Computed values

CaTeO3 (Pnma); r2SCAN meta-GGA; heat of formation: -2.10 eV per atom [observed: CaTeO3 (phase not stated): formation enthalpy = -1123 kJ/mol, or -2.328 eV/atom]
SrCoO3 (Cmc21); r2SCAN+U; heat of formation: -1.89 eV per atom
Pb6S17Sb6 (P2_12_12, No. 18); r2SCAN meta-GGA; heat of formation: -0.44 eV per atom
MgAl2B6 (P6/mmm); r2SCAN meta-GGA; heat of formation: -0.14 eV per atom
La2MnNi4Ge3 (P-4m2); r2SCAN meta-GGA; heat of formation: -0.61 eV per atom
Li4O6SiSn (C2, No. 5); r2SCAN meta-GGA; heat of formation: -2.33 eV per atom
AsCaMg2Sb (P3m1, No. 156); r2SCAN+rVV10; heat of formation: -0.98 eV per atom
CuF6RbRu (C2/c, No. 15); r2SCAN meta-GGA; heat of formation: -2.15 eV per atom